compound	space group	system	method	remark	result
TaIr2Cu	P4/mmm, #123	cell parameters taken from TaCo2Cu	PBEsol	-	resistivity at 300 K 6.0 μΩ cm
RbScMnCl6	P312, #149	-	HSE06	-	energy of formation -2.09 eV per atom
Au2AgPd2Sn	P-4m2, #115	cell parameters taken from Au2AgIn2Sn	r2SCAN	-	resistivity times mean free path, ρλ (along c) 17.24 10⁻¹⁶ Ω m²
cubic Cs2NaAlF6	-	+1% (001) biaxial strain	r2SCAN	without LO-TO splitting	top optical phonon 531 cm⁻¹